Task: estimate the PET-MAD-S 1.6 (machine-learned potential) result for Ge₅CSi₁₀ (P1).
Answer: ΔE_f 0.1 eV per atom

Q: What does r2SCAN give for LaScHf₂O₇ (Immm) (C2 site ordering, fraction of unlike pairs = 67%) (remark: doubtful: it includes the strain energy of another functional's geometry)?
A: The ΔE_f is -3.8 eV per atom.

Q: What does PBEsol give for RhPtCuAl₃ (Pmmm)?
A: The ΔE_f is -0.4 eV per atom.

Q: What does revPBE give for Sr₂HfFeO₆ (Fm3̄m) (spin-polarized, FM)?
A: The ΔE_f is -2.4 eV per atom.

Q: What does r2SCAN+rVV10 give for TiNbW₂S₄Se₄ (P6̄m2)?
A: The ΔE_f is -1.0 eV per atom.

Q: What does PBE give for CoNiGe₂ (Pmc2₁) (remark: doubtful: it includes the strain energy of another functional's geometry)?
A: The ΔE_f is -0.2 eV per atom.

Task: estimate the PBE result for WReS₂Te₂ (P6̄m2) (remark: doubtful: it includes the strain energy of another functional's geometry).
Answer: ΔE_f -0.1 eV per atom

Task: estimate the optB88-vdW result for WReSTe₃ (P3m1).
Answer: ΔE_f 0.0 eV per atom

Task: estimate the r2SCAN result for AlBN₂ (Pmm2) (remark: doubtful: it includes the strain energy of another functional's geometry).
Answer: ΔE_f -1.0 eV per atom

Task: estimate the MACE-MPA-0 (machine-learned potential) result for LuYAl₂O₆ (R32).
Answer: ΔE_f -3.4 eV per atom

Q: What does r2SCAN give for Ru3PtVSi5 (P4mm)?
A: The ΔE_f is -0.4 eV per atom.

Task: estimate the PET-OMAD-S (machine-learned potential) result for CdMg₄S₅ (R3m).
Answer: ΔE_f -1.3 eV per atom